First-principles data

When tetragonal GePt₅Sb [#123] is calculated with r2SCAN, the principal EFG component Vzz at the Ge site is 1.07 ×10²¹ V/m², the EFG asymmetry (Ge) is 0.00, the Ge quadrupolar coupling magnitude is 5.09 MHz, the highest Ge NQR frequency is 0.849 MHz, the principal EFG component Vzz at the Sb site is 5.10 ×10²¹ V/m² and the EFG asymmetry (Sb) is 0.00.

When orthorhombic Co₆MgTi₅ [#71] is calculated with r2SCAN, the logarithmic volume derivative of the magnetic moment is 1.97 and the incompressibility K is 150 GPa.

When NaAg2HCl4 [Fmm2] is calculated with HSE06, the calculated energy gap is 2.7 eV.

We ran r2SCAN+rVV10 shifted to the HSE06 gap on RbSb [P21/c] and found that its refractive index in the long-wavelength limit is 2.74, its optical dielectric constant is 7.52, its RI at 589 nm is 3.31, its long-wavelength refractive-index anisotropy is 0.532, its Δn(589 nm) is 0.790 and its energy at which direct absorption first reaches 1 per micrometre is 1.28 eV.

When triclinic Br₂Cl₄HfSe₄ [#2] is calculated with r2SCAN+rVV10, the conduction-band effective mass 4° off the ac-plane normal is 4.1 m₀, the electron m* at 7° relative to the c axis is 6.5 m₀ and the electron mass 12° off the a-axis is 11 m₀.

We ran r2SCAN+U+rVV10 on triclinic Cl₆IMoSe₆ [#2] and found that its principal EFG component Vzz at the Mo site is 13.2 ×10²¹ V/m², its EFG asymmetry (Mo) is 0.40, its Mo quadrupolar coupling magnitude is 7.03 MHz, its highest Mo NQR frequency is 2.05 MHz, its principal EFG component Vzz at the I site is 140 ×10²¹ V/m² and its EFG asymmetry (I) is 0.01.

We ran r2SCAN on full-Heusler Ni₂SnZr and found that its C11 is 205 GPa, its C12 is 141 GPa and its C44 is 76.5 GPa.

We ran HSE06 on tetragonal Br₅FRb₂Tc [#107] and found that its calculated minimum direct band gap is 2.94 eV.